DFT results

2H-MoS$_{2}$:Ti (P63/mmc, 12.5% Mo-site substitution, [Ti] = 2.3×10²¹ cm⁻³), non-SOC calculation, bulk layered phase, ordered array of charge-neutral dopants, undoped lattice constants from r2SCAN+rVV10 / r2SCAN on r2SCAN+rVV10 geometries (remark: not checked against measurements) / Ω$_{cell}$ × rms hole–dopant matrix element M$_{kk}$′ for k and k′ 1.14 Å⁻¹ apart at 0.90 eV from the band edge 86 eV Å³